Task: estimate the r2SCAN meta-GGA result for an O atom (bonded to 1 Ga and 3 Zn; to 1 Ga and 2 Zn without the defect; 2.82 Å from the defect) at an O vacancy holding one H (charge -1; as H on metal; the missing O was bonded to 3 Ga; nearest metals Ga at 1.5 Å, Ga at 1.7 Å, Ga at 2.1 Å, Zn at 3.6 Å and Ga at 3.6 Å) in a-GaZnO (Ga:Zn = 2:1) (remark: not checked against measurements; a learned potential made the glass; metals trap two of the electrons; without the cell's charged background, about 0.2 eV higher per unit of positive charge; with the core hole its sign may differ).
Answer: initial-state O 1s core-level shift (CLS) from the mean O binding energy in the defect-free film -0.12 eV and defect-induced initial-state shift in the O 1s binding energy of the same atom 0.41 eV